Calculated properties

- V₅W₄Cr(110) surface [No. 123], 6.4 Å film: HSE12s theoretical band gap 0.00 eV
- HfPtNiZn [I-4m2], (100) surface, 5.9 Å film: HSEsol theoretical band gap 0.00 eV
- SrNi₄O₈ [No. 166], point defect Pt(Ni) (site 1 of 2), 1 in 8: PBEsol+U cell spin magnetic moment 4 Bohr magnetons, largest local magnetic moment (spin contribution) 1.733 Bohr magnetons
- BaSr₂Pd [No. 63], point defect Hf(Sr), 1 in 12: PET-OMat-S (machine-learned potential) ΔE_sub 1.39 eV